r2SCAN run on Hf6Te2S [P-3m1] finished: ρ_calc = 11.41 g/cc, ΔE vs. competing phases = 86 meV atom⁻¹, crystal binding energy relative to isolated atoms = 5.81 eV per atom, D(E_F) = 0.29 per eV per atom
r2SCAN+U run on MgThV2O8 [Pc] finished: ρ_calc = 4.96 g/cc
r2SCAN run on ordered In0.5Ga0.5S [R3m] finished: ρ_calc = 4.14 g/cc, ΔE vs. competing phases = 38 meV atom⁻¹, crystal binding energy relative to isolated atoms = 3.49 eV per atom
r2SCAN+rVV10 run on wurtzite AlAs finished: ρ_calc = 3.72 g/cc, ΔE vs. competing phases = 6 meV atom⁻¹, crystal binding energy relative to isolated atoms = 4.00 eV per atom [experimental value: AlAs (F-43m): cohesive energy = 3.78 eV per atom; AlAs (phase not stated): density = 3760 kg/m³ (4 K)]
PBEsol run on Ca9La6Mg4Ag20Au6Te15 [P4/mmm] finished: ρ_calc = 7.44 g/cc, ΔE vs. competing phases = 53 meV atom⁻¹, D(E_F) = 0.27 per eV per atom
r2SCAN run on CsAgSiTe3 [P213] finished: ρ_calc = 4.59 g/cc, ΔE vs. competing phases = 67 meV atom⁻¹, crystal binding energy relative to isolated atoms = 2.95 eV per atom
r2SCAN run on KVS2 [R-3m] finished: ρ_calc = 3.07 g/cc, ΔE vs. competing phases = 48 meV atom⁻¹, crystal binding energy relative to isolated atoms = 4.18 eV per atom
r2SCAN run on ScTiN2 [I41/amd] finished: ρ_calc = 4.86 g/cc, ΔE vs. competing phases = 26 meV atom⁻¹, crystal binding energy relative to isolated atoms = 6.61 eV per atom, D(E_F) = 0.33 per eV per atom
r2SCAN run on LaP [P63/mmc] finished: ρ_calc = 5.01 g/cc, ΔE vs. competing phases = 39 meV atom⁻¹, crystal binding energy relative to isolated atoms = 5.44 eV per atom [experimental value: LaP (Fm-3m): density = 5.22 g/cm³, cohesive energy = 1050 kJ/mol, or 5.441 eV per atom (heats of formation)]
r2SCAN+D4 run on YbB [Cmcm] finished: ρ_calc = 8.62 g/cc, ΔE vs. competing phases = 32 meV atom⁻¹, D(E_F) = 0.85 per eV per atom
r2SCAN run on LaTiS3 [Pnma] finished: ρ_calc = 4.62 g/cc, ΔE vs. competing phases = 15 meV atom⁻¹, crystal binding energy relative to isolated atoms = 5.56 eV per atom
r2SCAN+rVV10 run on NiP4F12 [I-43m] finished: ρ_calc = 2.32 g/cc, ΔE vs. competing phases = 21 meV atom⁻¹, crystal binding energy relative to isolated atoms = 4.23 eV per atom
r2SCAN run on Ni2Cu3Be4Ga [P4/mmm] finished: ρ_calc = 6.91 g/cc, ΔE vs. competing phases = 41 meV atom⁻¹, crystal binding energy relative to isolated atoms = 4.13 eV per atom, D(E_F) = 0.38 per eV per atom
r2SCAN run on YNbN2 [R-3m] finished: ρ_calc = 7.10 g/cc, ΔE vs. competing phases = 89 meV atom⁻¹, crystal binding energy relative to isolated atoms = 6.59 eV per atom, D(E_F) = 0.37 per eV per atom
r2SCAN run on Au4Zn3Al [R-3m] finished: ρ_calc = 13.37 g/cc, ΔE vs. competing phases = 29 meV atom⁻¹, crystal binding energy relative to isolated atoms = 2.94 eV per atom, D(E_F) = 0.21 per eV per atom
r2SCAN run on Ir2Si [Fm-3m] finished: ρ_calc = 15.53 g/cc, ΔE vs. competing phases = 30 meV atom⁻¹, crystal binding energy relative to isolated atoms = 6.82 eV per atom, D(E_F) = 0.79 per eV per atom [experimental value: Ir2Si (Pnma): density = 17.066 g/cm³ (X-ray)]
r2SCAN run on BeAl2TiO6 [Pnma] finished: ρ_calc = 3.91 g/cc, ΔE vs. competing phases = -6 meV atom⁻¹, crystal binding energy relative to isolated atoms = 6.54 eV per atom
r2SCAN run on TiVRe2 [Fm-3m] finished: ρ_calc = 13.66 g/cc, ΔE vs. competing phases = 11 meV atom⁻¹, crystal binding energy relative to isolated atoms = 6.56 eV per atom, D(E_F) = 0.50 per eV per atom
r2SCAN+rVV10 run on Ba3ZrS5 [P4/mmm] finished: ρ_calc = 4.15 g/cc, ΔE vs. competing phases = 40 meV atom⁻¹, crystal binding energy relative to isolated atoms = 5.37 eV per atom
LDA run on Pd7Zn3 [P4/mmm] finished: ρ_calc = 11.49 g/cc, ΔE vs. competing phases = 15 meV atom⁻¹, D(E_F) = 0.41 per eV per atom
vdW-DF3-opt2 run on TiNb2S6 [P-3m1] finished: ρ_calc = 4.23 g/cc, ΔE vs. competing phases = 10 meV atom⁻¹, D(E_F) = 0.65 per eV per atom
r2SCAN+rVV10 run on LiMg6Ga2AlTe9 [C222] finished: ρ_calc = 4.07 g/cc, ΔE vs. competing phases = 75 meV atom⁻¹, crystal binding energy relative to isolated atoms = 3.15 eV per atom
r2SCAN+rVV10 run on ordered WP2Te0.5Se1.5 [Pm] finished: ρ_calc = 6.51 g/cc, ΔE vs. competing phases = 100 meV atom⁻¹, crystal binding energy relative to isolated atoms = 4.41 eV per atom
r2SCAN+rVV10 run on ZnBeTe2 [R3m] finished: ρ_calc = 5.42 g/cc, ΔE vs. competing phases = 28 meV atom⁻¹, crystal binding energy relative to isolated atoms = 3.11 eV per atom
PBEsol run on Sc2CoGa2Al10 [P4/mmm] finished: ρ_calc = 3.81 g/cc, ΔE vs. competing phases = 35 meV atom⁻¹, D(E_F) = 0.39 per eV per atom
r2SCAN+rVV10 run on Tl2Ni3IrTe6 [P-3m1] finished: ρ_calc = 8.94 g/cc, ΔE vs. competing phases = 25 meV atom⁻¹, crystal binding energy relative to isolated atoms = 3.76 eV per atom, D(E_F) = 0.249 per eV per atom
r2SCAN run on InGa2N3 [Cmc21] finished: ρ_calc = 6.48 g/cc, ΔE vs. competing phases = 12 meV atom⁻¹, crystal binding energy relative to isolated atoms = 4.18 eV per atom
r2SCAN+rVV10 run on KBOF3 [P-1] finished: ρ_calc = 2.42 g/cc, ΔE vs. competing phases = 115 meV atom⁻¹, crystal binding energy relative to isolated atoms = 4.88 eV per atom
r2SCAN run on Hf7C5Cl4 [P-3m1] finished: ρ_calc = 9.31 g/cc, ΔE vs. competing phases = 6 meV atom⁻¹, crystal binding energy relative to isolated atoms = 6.95 eV per atom, D(E_F) = 0.15 per eV per atom
r2SCAN run on Fe3Pd5 [Cmmm] finished: ρ_calc = 10.30 g/cc, ΔE vs. competing phases = 17 meV atom⁻¹, crystal binding energy relative to isolated atoms = 4.44 eV per atom, D(E_F) = 0.61 per eV per atom
r2SCAN run on Ag2HfO3 [R3c] finished: ρ_calc = 8.18 g/cc, ΔE vs. competing phases = 32 meV atom⁻¹, crystal binding energy relative to isolated atoms = 5.39 eV per atom
r2SCAN run on Sc3Si5 [Fdd2] finished: ρ_calc = 3.36 g/cc, ΔE vs. competing phases = 32 meV atom⁻¹, crystal binding energy relative to isolated atoms = 5.05 eV per atom, D(E_F) = 0.34 per eV per atom